Relaxed structures from a DFT study of Te on Ge's site at the 30° Shockley partial in Ge (Fd-3m)

They can include metastable forms and reference structures, such as a clean host or a free molecule. Learned potentials proposed many of the starting structures, and made any amorphous part.

The defect in the dipole's cell (Ge575Te), relaxed in r2SCAN:
576
Lattice="21.4749 -19.7064 0.976 20.3655 19.7064 -0.8394 0 0 16.0607" pbc="T T T"
Ge 12.513 9.429 -0.337
Ge 28.771 10.249 -0.272
Ge 17.223 6.147 -0.16
Ge 26.494 6.958 -0.172
Ge 19.526 9.418 -0.151
Ge 26.472 9.408 -0.191
Ge 14.852 10.242 -0.22
Ge 14.882 12.714 -0.202
Ge 17.277 3.689 -0.088
Ge 24.244 3.684 -0.059
Ge 24.187 6.138 -0.124
Ge 19.545 6.96 -0.129
Ge 21.846 10.234 -0.144
Ge 21.855 12.692 -0.121
Ge 17.226 13.514 -0.135
Ge 24.17 13.514 -0.146
Ge 17.294 15.973 -0.068
Ge 24.21 15.971 -0.085
Ge 21.941 2.859 -0.04
Ge 19.632 16.81 -0.039
Ge 19.742 -0.418 0.095
Ge 15.198 0.405 0.077
Ge 22.04 0.403 0.079
Ge 19.884 -2.873 0.196
Ge 12.935 -0.431 0.153
Ge 12.97 -2.903 0.285
Ge 26.884 -2.866 0.281
Ge 29.318 -6.95 0.43
Ge 10.748 -6.306 0.459
Ge 31.656 -6.096 0.531
Ge 10.742 -3.899 0.456
Ge 31.619 -3.597 0.472
Ge 8.411 -7.026 0.585
Ge 6.146 -2.893 0.697
Ge 34.033 -2.977 0.827
Ge 6.212 -0.408 0.869
Ge 3.958 0.431 0.961
Ge 41.321 -0.425 1.092
Te 34.103 -0.264 1.09
Ge 39.043 0.426 1.125
Ge 4.239 2.888 1.191
Ge 6.608 3.689 1.275
Ge 34.527 3.693 1.448
Ge 6.65 6.156 1.364
Ge 34.575 6.151 1.52
Ge 8.998 6.942 1.579
Ge 11.344 10.273 1.642
Ge 13.712 6.139 1.747
Ge 29.96 7 1.691
Ge 29.943 9.441 1.702
Ge 9.605 -0.656 1.79
Ge 11.437 2.81 1.752
Ge 32.223 2.908 1.812
Ge 13.755 3.672 1.834
Ge 27.667 6.148 1.825
Ge 16.04 6.962 1.829
Ge 16.029 9.427 1.803
Ge 25.314 10.226 1.824
Ge 25.316 12.676 1.842
Ge 18.457 2.862 1.944
Ge 27.711 3.693 1.898
Ge 20.712 6.136 1.889
Ge 23.025 6.954 1.882
Ge 23.003 9.408 1.861
Ge 18.359 10.237 1.853
Ge 18.379 12.697 1.878
Ge 20.705 13.517 1.895
Ge 23.083 16.807 1.946
Ge 25.548 0.405 2.049
Ge 25.416 2.862 1.951
Ge 20.769 3.68 1.953
Ge 20.76 15.976 1.962
Ge 16.286 -0.421 2.136
Ge 23.248 -0.42 2.076
Ge 30.015 -0.378 2.114
Ge 11.752 0.383 2.132
Ge 18.583 0.407 2.098
Ge 18.775 -16.809 2.17
Ge 21.098 -15.984 2.155
Ge 21.142 -13.526 2.236
Ge 21.062 -3.695 2.213
Ge 16.42 -2.878 2.226
Ge 23.374 -2.875 2.222
Ge 16.514 -12.712 2.29
Ge 23.467 -12.709 2.255
Ge 16.517 -10.257 2.325
Ge 23.479 -10.248 2.292
Ge 18.829 -9.431 2.285
Ge 25.807 -9.435 2.343
Ge 18.807 -6.974 2.277
Ge 25.79 -6.972 2.327
Ge 14.172 -6.17 2.344
Ge 21.119 -6.152 2.268
Ge 14.129 -3.715 2.289
Ge 28.067 -3.687 2.334
Ge 28.117 -6.15 2.412
Ge 9.585 -3.013 2.429
Ge 30.375 -2.804 2.418
Ge 30.49 -10.277 2.512
Ge 11.895 -9.468 2.455
Ge 11.882 -7.028 2.477
Ge 32.832 -6.945 2.578
Ge 7.257 -6.218 2.61
Ge 7.28 -3.78 2.649
Ge 32.096 0.622 2.741
Ge 35.183 -6.159 2.769
Ge 7.585 0.375 2.792
Ge 35.241 -3.684 2.874
Ge 37.608 -2.893 2.914
Ge 2.848 -0.427 2.964
Ge 0.568 0.418 3.015
Ge 37.841 -0.429 3.088
Ge 35.585 0.47 3.299
Ge 7.806 2.824 3.264
Ge 35.677 2.945 3.442
Ge 10.177 6.082 3.623
Ge 33.428 6.988 3.554
Ge 10.176 3.584 3.684
Ge 31.086 6.285 3.718
Ge 12.511 6.941 3.726
Ge 12.513 9.427 3.679
Ge 28.788 10.234 3.738
Ge 31.089 3.878 3.756
Ge 26.503 6.965 3.837
Ge 26.478 9.415 3.821
Ge 14.85 10.246 3.795
Ge 14.87 12.721 3.819
Ge 14.951 2.854 3.886
Ge 28.858 2.882 3.916
Ge 17.272 3.68 3.928
Ge 17.218 6.141 3.855
Ge 24.198 6.136 3.888
Ge 19.541 6.955 3.886
Ge 19.527 9.415 3.863
Ge 21.847 10.234 3.869
Ge 21.863 12.693 3.89
Ge 17.212 13.523 3.882
Ge 24.182 13.513 3.865
Ge 24.232 15.972 3.923
Ge 21.946 2.86 3.973
Ge 24.249 3.681 3.953
Ge 17.266 15.986 3.957
Ge 19.606 16.809 3.978
Ge 19.789 -0.416 4.096
Ge 26.589 -0.421 4.135
Ge 15.076 0.401 4.123
Ge 22.086 0.405 4.08
Ge 28.844 0.411 4.092
Ge 22.228 -16.816 4.155
Ge 17.638 -15.978 4.209
Ge 24.566 -15.986 4.183
Ge 17.591 -3.699 4.233
Ge 19.892 -2.872 4.209
Ge 12.772 -0.458 4.229
Ge 17.668 -13.521 4.281
Ge 24.621 -13.525 4.267
Ge 19.985 -12.703 4.253
Ge 26.961 -12.715 4.337
Ge 19.989 -10.246 4.29
Ge 15.364 -9.431 4.343
Ge 22.309 -9.43 4.296
Ge 15.343 -6.98 4.338
Ge 22.285 -6.972 4.286
Ge 17.647 -6.154 4.286
Ge 24.605 -6.159 4.318
Ge 24.546 -3.701 4.256
Ge 12.974 -2.906 4.306
Ge 26.856 -2.868 4.302
Ge 13.068 -10.283 4.424
Ge 26.983 -10.246 4.365
Ge 29.323 -6.95 4.446
Ge 29.322 -9.433 4.491
Ge 10.702 -6.178 4.481
Ge 31.658 -6.087 4.546
Ge 10.687 -3.716 4.486
Ge 31.651 -3.592 4.484
Ge 8.408 -7.025 4.598
Ge 6.192 -2.926 4.701
Ge 6.412 -0.46 4.813
Ge 34.033 -2.839 4.856
Ge 4.113 0.408 4.924
Ge 41.21 -0.423 5.124
Ge 34.338 -0.399 5.239
Ge 38.909 0.418 5.183
Ge 32.176 0.697 5.201
Ge 4.262 2.877 5.193
Ge 6.622 3.68 5.269
Ge 6.659 6.15 5.368
Ge 34.576 3.798 5.5
Ge 34.586 6.229 5.553
Ge 9.004 6.94 5.589
Ge 32.27 3.061 5.712
Ge 29.938 9.457 5.747
Ge 11.343 10.275 5.656
Ge 11.409 2.792 5.781
Ge 13.703 6.126 5.767
Ge 27.653 6.16 5.848
Ge 16.034 6.954 5.843
Ge 29.943 7.024 5.759
Ge 16.028 9.42 5.813
Ge 25.314 10.222 5.838
Ge 13.74 3.654 5.853
Ge 27.687 3.707 5.906
Ge 20.715 6.136 5.9
Ge 23.028 6.952 5.892
Ge 23.003 9.406 5.873
Ge 18.359 10.234 5.863
Ge 18.381 12.696 5.883
Ge 25.312 12.67 5.861
Ge 20.709 13.517 5.902
Ge 23.092 16.808 5.948
Ge 18.461 2.863 5.956
Ge 25.398 2.866 5.979
Ge 20.772 3.68 5.966
Ge 20.766 15.976 5.964
Ge 16.324 -0.423 6.102
Ge 23.194 -0.421 6.136
Ge 30.159 -0.378 6.064
Ge 18.612 0.408 6.081
Ge 25.473 0.411 6.13
Ge 18.75 -16.818 6.199
Ge 21.079 -15.987 6.176
Ge 21.057 -3.694 6.233
Ge 16.425 -2.879 6.232
Ge 23.364 -2.874 6.243
Ge 21.13 -13.528 6.254
Ge 16.53 -12.681 6.308
Ge 23.457 -12.706 6.274
Ge 16.526 -10.233 6.343
Ge 23.475 -10.245 6.308
Ge 18.836 -9.418 6.304
Ge 18.807 -6.965 6.298
Ge 25.794 -6.967 6.341
Ge 21.118 -6.149 6.288
Ge 14.135 -3.718 6.31
Ge 28.081 -3.673 6.344
Ge 11.586 0.356 6.252
Ge 11.897 -9.474 6.439
Ge 25.806 -9.431 6.36
Ge 11.887 -7.036 6.438
Ge 14.178 -6.173 6.351
Ge 28.124 -6.141 6.423
Ge 30.408 -2.813 6.431
Ge 30.493 -10.28 6.526
Ge 32.831 -6.944 6.592
Ge 7.252 -6.226 6.63
Ge 9.556 -3.004 6.576
Ge 7.262 -3.79 6.695
Ge 35.176 -6.148 6.793
Ge 35.214 -3.675 6.874
Ge 37.582 -2.884 6.948
Ge 2.899 -0.423 6.905
Ge 7.418 0.413 6.907
Ge 0.607 0.418 6.966
Ge 9.546 -0.652 7.247
Ge 37.747 -0.416 7.195
Ge 35.449 0.456 7.301
Ge 7.774 2.847 7.295
Ge 35.665 2.918 7.472
Ge 10.171 6.086 7.641
Ge 33.422 7.021 7.588
Ge 10.16 3.592 7.705
Ge 31.117 6.203 7.738
Ge 12.508 6.942 7.742
Ge 12.515 9.426 7.691
Ge 31.131 3.755 7.772
Ge 26.47 9.414 7.84
Ge 14.854 10.24 7.806
Ge 28.769 10.256 7.76
Ge 14.882 12.71 7.821
Ge 14.966 2.854 7.898
Ge 28.853 2.903 7.914
Ge 17.279 3.688 7.941
Ge 17.225 6.147 7.868
Ge 24.184 6.14 7.908
Ge 19.547 6.958 7.899
Ge 26.489 6.965 7.859
Ge 19.528 9.416 7.875
Ge 21.848 10.233 7.883
Ge 21.859 12.691 7.903
Ge 17.224 13.517 7.89
Ge 24.174 13.512 7.879
Ge 24.216 15.968 7.937
Ge 28.995 0.451 8.049
Ge 21.934 2.86 7.994
Ge 24.235 3.687 7.975
Ge 17.287 15.978 7.956
Ge 19.63 16.808 7.987
Ge 19.733 -0.417 8.131
Ge 26.709 -0.41 8.117
Ge 15.203 0.405 8.107
Ge 22.026 0.405 8.12
Ge 22.239 -16.818 8.159
Ge 17.621 -15.98 8.234
Ge 24.578 -15.99 8.184
Ge 19.882 -2.872 8.228
Ge 12.94 -0.43 8.183
Ge 17.662 -13.521 8.302
Ge 24.627 -13.528 8.273
Ge 19.981 -12.703 8.273
Ge 26.967 -12.723 8.346
Ge 19.992 -10.245 8.307
Ge 22.312 -9.426 8.313
Ge 22.292 -6.967 8.301
Ge 24.614 -6.151 8.333
Ge 17.637 -6.15 8.305
Ge 17.582 -3.694 8.252
Ge 24.555 -3.691 8.27
Ge 12.972 -2.903 8.315
Ge 26.874 -2.863 8.315
Ge 26.985 -10.251 8.378
Ge 15.359 -9.428 8.363
Ge 15.332 -6.978 8.358
Ge 13.047 -10.241 8.451
Ge 29.322 -9.434 8.504
Ge 29.323 -6.95 8.46
Ge 10.75 -6.308 8.487
Ge 10.745 -3.901 8.485
Ge 31.659 -3.598 8.507
Ge 8.411 -7.021 8.616
Ge 31.658 -6.092 8.563
Ge 6.152 -2.897 8.72
Ge 34.034 -2.827 8.883
Ge 6.228 -0.41 8.878
Ge 3.98 0.43 8.963
Ge 41.313 -0.426 9.105
Ge 39.029 0.418 9.153
Ge 4.245 2.888 9.215
Ge 34.255 -0.374 9.317
Ge 6.612 3.689 9.301
Ge 6.653 6.156 9.392
Ge 34.565 3.772 9.524
Ge 34.582 6.209 9.567
Ge 9 6.942 9.608
Ge 29.943 7.033 9.739
Ge 29.936 9.465 9.746
Ge 11.348 10.271 9.67
Ge 9.607 -0.656 9.815
Ge 11.438 2.81 9.782
Ge 32.26 3.009 9.792
Ge 13.713 6.139 9.777
Ge 16.031 9.426 9.829
Ge 13.756 3.672 9.864
Ge 27.702 3.708 9.927
Ge 20.711 6.139 9.92
Ge 27.658 6.161 9.86
Ge 16.041 6.961 9.858
Ge 23.023 6.957 9.914
Ge 23.002 9.411 9.892
Ge 18.363 10.234 9.878
Ge 25.313 10.229 9.856
Ge 18.385 12.693 9.897
Ge 25.315 12.678 9.872
Ge 20.711 13.515 9.919
Ge 18.454 2.864 9.977
Ge 25.409 2.869 9.985
Ge 20.765 3.683 9.987
Ge 20.771 15.972 9.981
Ge 23.094 16.805 9.968
Ge 23.23 -0.417 10.121
Ge 30.084 -0.386 10.101
Ge 18.578 0.409 10.135
Ge 25.522 0.413 10.099
Ge 18.776 -16.816 10.205
Ge 21.097 -15.985 10.185
Ge 21.061 -3.692 10.246
Ge 16.282 -0.42 10.171
Ge 11.752 0.383 10.162
Ge 21.141 -13.526 10.266
Ge 16.525 -12.687 10.329
Ge 23.468 -12.708 10.286
Ge 23.48 -10.246 10.322
Ge 18.835 -9.42 10.318
Ge 18.809 -6.966 10.309
Ge 21.121 -6.148 10.3
Ge 14.128 -3.712 10.322
Ge 16.419 -2.876 10.258
Ge 23.371 -2.872 10.256
Ge 16.524 -10.238 10.358
Ge 25.809 -9.432 10.373
Ge 25.795 -6.968 10.356
Ge 14.172 -6.166 10.376
Ge 28.123 -6.145 10.44
Ge 28.078 -3.68 10.361
Ge 30.398 -2.817 10.44
Ge 32.247 0.643 10.396
Ge 30.494 -10.278 10.54
Ge 11.893 -9.458 10.492
Ge 11.881 -7.021 10.511
Ge 9.586 -3.013 10.458
Ge 32.843 -6.95 10.601
Ge 7.257 -6.217 10.643
Ge 7.28 -3.778 10.679
Ge 35.194 -6.164 10.793
Ge 7.585 0.374 10.819
Ge 35.248 -3.698 10.862
Ge 37.619 -2.896 10.947
Ge 2.893 -0.43 10.961
Ge 0.63 0.421 10.998
Ge 37.914 -0.437 11.148
Ge 35.657 0.411 11.212
Ge 7.807 2.823 11.293
Ge 35.71 2.888 11.466
Ge 33.43 7.007 11.6
Ge 10.176 3.585 11.714
Ge 10.178 6.082 11.653
Ge 31.091 6.291 11.744
Ge 12.517 9.427 11.708
Ge 31.105 3.884 11.772
Ge 12.513 6.941 11.757
Ge 14.855 10.243 11.825
Ge 28.784 10.243 11.782
Ge 14.882 12.715 11.839
Ge 14.949 2.856 11.918
Ge 28.871 2.895 11.928
Ge 17.217 6.143 11.887
Ge 24.194 6.142 11.922
Ge 19.54 6.958 11.918
Ge 26.499 6.971 11.873
Ge 19.526 9.417 11.893
Ge 26.475 9.421 11.856
Ge 21.846 10.236 11.901
Ge 21.863 12.694 11.921
Ge 17.228 13.511 11.905
Ge 24.182 13.515 11.897
Ge 21.945 2.863 12.006
Ge 17.27 3.682 11.961
Ge 24.247 3.686 11.987
Ge 17.298 15.969 11.968
Ge 24.232 15.974 11.954
Ge 19.636 16.808 12
Ge 19.783 -0.414 12.133
Ge 26.644 -0.41 12.144
Ge 22.077 0.409 12.121
Ge 28.915 0.426 12.085
Ge 22.244 -16.815 12.176
Ge 17.646 -15.979 12.239
Ge 24.577 -15.983 12.208
Ge 19.891 -2.87 12.241
Ge 15.071 0.403 12.157
Ge 17.676 -13.523 12.313
Ge 24.628 -13.522 12.295
Ge 19.99 -12.701 12.285
Ge 19.994 -10.243 12.321
Ge 22.313 -9.425 12.327
Ge 22.29 -6.967 12.316
Ge 17.648 -6.151 12.318
Ge 24.612 -6.153 12.347
Ge 17.59 -3.697 12.265
Ge 24.555 -3.695 12.285
Ge 12.971 -2.904 12.338
Ge 26.87 -2.861 12.329
Ge 12.766 -0.456 12.262
Ge 26.966 -12.712 12.366
Ge 26.988 -10.242 12.394
Ge 15.366 -9.424 12.377
Ge 15.343 -6.974 12.37
Ge 13.068 -10.268 12.463
Ge 29.327 -9.429 12.519
Ge 29.335 -6.945 12.472
Ge 10.699 -6.174 12.516
Ge 10.684 -3.711 12.519
Ge 31.69 -3.594 12.504
Ge 8.405 -7.018 12.638
Ge 31.674 -6.088 12.567
Ge 6.191 -2.924 12.732
Ge 6.413 -0.458 12.845
Ge 34.089 -2.843 12.857
Ge 4.115 0.408 12.953
Ge 32.349 0.634 12.98
Ge 41.343 -0.43 13.113
Ge 39.093 0.42 13.146
Ge 34.517 -0.417 13.189
Ge 4.264 2.878 13.223
Ge 6.624 3.68 13.299
Ge 6.662 6.151 13.398
Ge 34.598 3.764 13.505
Ge 34.594 6.202 13.578
Ge 9.006 6.942 13.618
Ge 32.302 2.982 13.677
Ge 11.348 10.279 13.686
Ge 11.406 2.793 13.813
Ge 13.701 6.127 13.798
Ge 29.955 7.005 13.796
Ge 16.027 9.422 13.847
Ge 29.943 9.445 13.781
Ge 13.737 3.655 13.885
Ge 27.702 3.704 13.929
Ge 20.713 6.138 13.933
Ge 27.659 6.157 13.876
Ge 16.033 6.955 13.876
Ge 23.025 6.955 13.926
Ge 23 9.409 13.906
Ge 18.36 10.233 13.897
Ge 25.311 10.224 13.873
Ge 18.384 12.694 13.916
Ge 25.309 12.673 13.895
Ge 20.711 13.517 13.936
Ge 30.293 -0.356 14.006
Ge 18.46 2.864 13.988
Ge 25.411 2.866 14.003
Ge 20.771 3.683 13.999
Ge 20.77 15.976 13.998
Ge 23.096 16.81 13.982
Ge 16.319 -0.422 14.135
Ge 18.606 0.409 14.115
Ge 25.513 0.411 14.145
Ge 18.786 -16.818 14.218
Ge 21.102 -15.981 14.2
Ge 23.222 -0.418 14.157
Ge 21.145 -13.523 14.282
Ge 16.533 -12.688 14.336
Ge 23.469 -12.699 14.303
Ge 23.483 -10.239 14.338
Ge 18.837 -9.42 14.335
Ge 18.809 -6.966 14.328
Ge 21.12 -6.148 14.317
Ge 14.133 -3.718 14.342
Ge 21.061 -3.692 14.262
Ge 16.423 -2.879 14.264
Ge 23.37 -2.873 14.271
Ge 11.577 0.357 14.286
Ge 16.526 -10.239 14.372
Ge 25.814 -9.424 14.39
Ge 25.804 -6.959 14.37
Ge 14.176 -6.172 14.383
Ge 28.136 -6.133 14.448
Ge 28.096 -3.661 14.37
Ge 30.431 -2.799 14.426
Ge 11.895 -9.471 14.476
Ge 11.885 -7.033 14.473
Ge 30.496 -10.276 14.555
Ge 32.84 -6.937 14.62
Ge 9.552 -3 14.61
Ge 7.247 -6.221 14.667
Ge 7.256 -3.785 14.731
Ge 35.194 -6.155 14.818
Ge 35.263 -3.68 14.866
Ge 2.915 -0.422 14.949
Ge 7.402 0.414 14.948
Ge 37.642 -2.894 14.959
Ge 0.632 0.416 15.008
Ge 38.002 -0.45 15.123
Ge 35.778 0.404 15.124
Ge 9.535 -0.649 15.286
Ge 7.77 2.847 15.328
Ge 35.713 2.86 15.452
Ge 33.431 6.999 15.609
Ge 10.157 3.593 15.736
Ge 10.169 6.088 15.673
Ge 31.167 3.664 15.791
Ge 31.144 6.136 15.753
Ge 12.506 6.943 15.773
Ge 14.964 2.854 15.929
Ge 28.865 2.894 15.936
Ge 29.079 0.45 16.034
Ge 26.77 -0.413 16.121
Ge 22.245 -16.817 16.19
Ge 17.638 -15.984 16.247
Ge 24.582 -15.989 16.217
Ge 17.673 -13.527 16.326
Ge 24.63 -13.527 16.304
Ge 19.989 -12.703 16.299
Ge 19.996 -10.245 16.336
Ge 22.315 -9.424 16.343
Ge 22.296 -6.966 16.33
Ge 17.636 -6.153 16.334
Ge 17.583 -3.697 16.281
Ge 24.562 -3.689 16.296
Ge 26.97 -12.722 16.376
Ge 26.986 -10.25 16.408
Ge 15.359 -9.436 16.392
Ge 15.332 -6.984 16.388
Ge 24.618 -6.149 16.361
Ge 13.05 -10.258 16.479
Ge 29.323 -9.434 16.533
